Computed values

1. (110) tetragonal Na3Cl2Br surface (I4/mmm), 8.6 Å film: r²SCAN+D3(BJ) calculated band gap 5.57 eV